Calculated properties

HSE06 hybrid DFT run on bixbyite In2O3, As atom occupying an O lattice site (AsO), charge +2, spin 1/2, about C1 symmetry, nucleus: In with 5 O at 2.09 to 2.24 Å and 1 As at 2.76 Å, 2.76 Å from the atom with the most spin (remark: this charge is never the stable one) finished: indium-115 quadrupole coupling constant eQV_zz/h = 227 MHz, EFG asymmetry parameter η = 0.21, local spin population from Voronoi analysis = 0.042 electrons, p-projected spin magnetization within the atom's PAW sphere = 0.010 electrons, d-projected spin magnetization within the atom's PAW sphere = 0.012 electrons
r2SCAN on HSE06 geometries run on GaInO4Zn [P2/m, No. 10], Hf-Zn pair (HfIn–ZnGa), Ga and Zn ordered in rows, charge +1, spin 1/2, on the In site with 6 O at a mean 2.19 Å, about Cs symmetry, nucleus: In with 6 O at 2.15 to 2.25 Å, 3.14 Å from the atom with the most spin finished: indium-115 quadrupole coupling constant eQV_zz/h = 180 MHz, local spin population from Voronoi analysis = -0.002 electrons